First-principles data

| formula | space group | method | formation energy [eV/atom] |
|---|---|---|---|
| CoNiCu2 | P4mm | PET-OMat-S (machine-learned potential) | 0.04 |